First-principles data

Mo(CH2CHCH2)3 adsorbed on Mo(110) by RPBE//rev-vdW-DF2 (remark: the same calculation in rev-vdW-DF2 missed its lab check) => formation energy (reference species: Mo(s), CH4(g), H2(g)) 9.35 eV
unsupported (110) slab of rutile GeO2 (space group P42/mnm) containing 4 cation layers, clean surface by one-shot HSE06 on r²SCAN+rVV10 orbitals and geometries (remark: not checked against measurements) => specific surface energy (mean of both faces) 1.0 J/m2, total energy referenced to the bulk rutile structure (space group P42/mnm) 286.9 meV per cation
the reaction TaH* → Ta* + H* on Si-terminated TaSi2(10-12) by harmonic transition-state theory on optB88-vdW//rev-vdW-DF2 (remark: the same calculation in rev-vdW-DF2 missed its lab check on barriers; the surface itself rearranges) => log10(kf/s⁻¹) at 200 °C 7.5, log10(kf/s⁻¹) at 300 °C 8.5, log10(kf/s⁻¹) at 400 °C 9.2
isolated neutral Cl–Hf atom pair, energy: CM frame, scattering: classical, potential: repulsive part, state: lowest found by scalar-relativistic LDA (remark: not checked against measurements) => momentum-transfer cross section at 100 eV 4.08 Å², momentum-transfer cross section at 300 eV 2.51 Å², momentum-transfer cross section at 1000 eV 1.33 Å², momentum-transfer cross section at 3000 eV 0.691 Å²
α-quartz silicon(IV) oxide, iron on the silicon site (FeSi), charge -2, spin 2, about C2 symmetry, nucleus: O with 1 Si at 1.55 Å and 1 Fe at 1.95 Å, 1.95 Å from the atom with the most spin, mean of 2 alike by HSE => site-projected net spin of p character (PAW sphere) 0.034 electrons
diffusion of the Al vacancy along the coincidence interface of Al3Sc(111) with Ti-terminated TiN(111), 1:4 supercell match, relative rotation 0°, with the strain (-3.4% and -3.4%) applied to TiN by r²SCAN (remark: this method missed its lab check; an idealized interface) => migration barrier along [10-1] 1.13 eV, migration barrier along [-12-1] 1.13 eV, lowest-direction migration energy relative to bulk 0.08 eV, migration barrier in the easiest direction minus the bulk's, plus the segregation energy 0.22 eV
polar Pca2₁ phase of ZrO2 with 6.25 cat.% Ge, film orientation (111), biaxial strain 0%, one Zr30Ge2O64 SQS, switching path: uniform, via tetragonal by HSE06 on r²SCAN+rVV10 geometries => calculated energy band gap (at the transition state) 5.6 eV
NH2/NH-terminated β-Si3N4(0001) with 6.0 NH2 nm⁻² and 6.0 NH nm⁻², N atom (in F4H3MoN2; bonded to H, N and Mo) of the adsorbed product of the step N-MoF5* + N2H4 → N-MoF4(NHNH2)* + HF (earlier: MoF6 binds at N-H and loses F as HF), 0.67 nm⁻² coverage by r²SCAN on r²SCAN+rVV10 geometries (remark: the product may have lower forms) => initial-state Bader charge of N (no core hole) -0.73 e
the gas-phase oxidative addition Rh(Me-amd)(CO)2 + NH3 → RhH(Me-amd)(NH2)(CO)2, Me-amd: N,N'-dimethylacetamidinate by PW6B95-D3(BJ)//ωB97X-D3(BJ) (remark: the same calculation in ωB97M-V missed its lab check on transition metals' reaction enthalpies; a species has a lower, rearranged form) => heat of reaction ΔH at 298 K 118.3 kJ mol⁻¹
orthorhombic CoSb2 (cobalt diantimonide) [Pnnm], geometry optimized at the r²SCAN level, axis convention c < a < b by LAK + Boltzmann transport with a constant mean free path (remark: the same calculation in r2SCAN missed its lab check; so anisotropic that a polycrystal's value can lie far from the mean) => nH(295 K) from the magnitude of the mean Hall coefficient 0.752 ×10²² cm⁻³, μH/λ at 295 K (mean free path λ in nm) 3.10 cm²/Vs
a free-standing (101) film of 5 cation layers cut from tetragonal (P42/nmc) Hf0.5Zr0.5O2, indexed on a 3.6 × 3.6 × 5.2 Å cell, Hf and Zr in alternate planes, with 1 × (3 O replaced by 2 N) on each face per 45 Å² cell by r²SCAN+rVV10 (remark: not checked against measurements; it may have no barrier to the lower form; only metastable) => specific surface energy (mean of both faces, relative to the crystal and free NH3 and H2O at 0 K) 3.4 J/m2, formation energy relative to bulk monoclinic P21/c and gas-phase NH3 and H2O at 0 K 1047.4 meV per cation, reaction energy per 3 O replaced by 2 N in the bare film, consuming NH3 and releasing H2O (negative if favorable) 5.283 eV, ΔE above the lowest-energy configuration found for the same film 35 meV per cation, absolute value of the vacuum-level discontinuity across the film 0.35 eV, ionisation energy change ΔIE from the bare film (bulk band-edge reference, two-face average) 0.03 eV
clean (10-10) surface of GaN, O atom (in ClMoO2; bonded to Mo, and to Ga of the surface) of the adsorbed product of the step MoO2Cl2 → MoO2Cl* + Cl*, 1.01 nm⁻² coverage by r²SCAN ΔSCF on r²SCAN+rVV10 geometries (remark: not checked against measurements; the product may have lower forms) => initial-state contribution to the oxygen 1s chemical shift from oxygen bonded to molybdenum in MoO2Cl2 vapour -0.75 eV
In-Ga-Zn oxide (amorphous, 2:1:2 metal atomic ratio), In atom (neighbours O at 2.08, 2.09, 2.13, 2.27 and 2.33 Å; nearest metal Zn at 2.93 Å; 2.43 Å from the defect) at an O vacancy (charge +1; the missing O was bonded to 3 In and 1 Ga; nearest metals Ga at 1.8 Å, In at 2.4 Å, In at 2.4 Å, In at 2.5 Å and Ga at 3.6 Å) by LAK on r²SCAN geometries (remark: not checked against measurements; a learned potential made the glass; the isotropic part lacks core polarization; this form is never the stable one in HSE06) => isotropic hyperfine interaction with the indium-115 nucleus -3.5 MHz, ¹¹⁵In hyperfine coupling tensor principal component (smallest in magnitude) -9.0 MHz, A_mid(¹¹⁵In) (hyperfine principal value of intermediate magnitude) 9.2 MHz, principal ¹¹⁵In hyperfine coupling constant of greatest magnitude -10.5 MHz
single NbOCl2 sheet adopting the NbOI2 crystal structure, in a form that is antipolar, with alternate rows of cells reversed, on the polar form's lattice by GGA-PBEsol (remark: not checked against measurements) => relative energy vs. the polar state 1.30 meV per 8-atom cell
elementary step SiH2F* + * → SiH2* + F* on W(110) by r²SCAN+rVV10//rev-vdW-DF2 (remark: not checked against measurements) => reaction energy with each species adsorbed separately 0.27 eV
amorphous SiO2 on amorphous InGaZnO4 (model 2), In atom (bonded to 5 O at 2.02 to 2.34 Å; 3.7 Å from the defect's centre; 1.3 Å into the amorphous InGaZnO4 from the interface) at N on O's site with added H (charge +4; spin moment 2 μB; 2.6 Å into the amorphous InGaZnO4 from the interface) in a stack by HSE06 ΔSCF (remark: atoms' shifts narrowly missed their lab check; one small model of the interface; the mean of any spin-split line; includes a wider rearrangement of the stack) => EB(In 3d, with defect) − EB(In 3d, same atom without defect) 1.48 eV